At the r2SCAN + Landauer transport level, S at the (10-12)[1-210] symmetric tilt grain boundary in hcp Ru (substituting for Ru, 1.46 solute atoms per nm²) (remark: this method missed its lab check on pure metals' clean boundaries; may not be converged) shows a solute-induced increase in specific grain boundary resistance of 0.039 fΩ m², an AR of 0.584 fΩ m², a mean electron reflection probability of 50.4 % and a ballistic Landauer conductance per unit area of 0.8641 ×10¹⁵ S/m².